Computed values

VWSi4 [Cmmm], +1% uniaxial strain along [100]; DFT (r2SCAN); electronic density of states near the Fermi level (within about 0.2 eV): 0.307 states/eV per atom; strain energy: 1.740 meV/atom; σ (uniaxial, tension positive): 4.299 GPa
Zn₆S₃SeTe₂ [P3m1, no. 156], biaxial ε∥ = -0.8%, (0001) plane; DFT-PBEsol; calculated E_gap: 0.28 eV